Simulation summary

SrCaPI (R3m), Y substituting for Ca, 1 in 7; DD-RSH-CAM (remark: doubtful); total magnetization of the cell 0.250 Bohr magnetons; maximum spin magnetic moment on a single atom 0.039 Bohr magnetons